First-principles data

PBE run on Ba3Ti3O8 in C2/m, +2% uniaxial strain along [100], other dimensions held finished: net spin moment = 0.14 μB/atom
PBEsol run on RuFe in Pm-3m finished: net spin moment = 1.42 μB/atom
PBE run on Mo6Ni6C in Fd-3m finished: net spin moment = 0.00 μB/atom
PBEsol run on cobalt aluminate in Fd-3m, +2.4% biaxial strain in the (001) plane finished: net spin moment = 0.00 μB/atom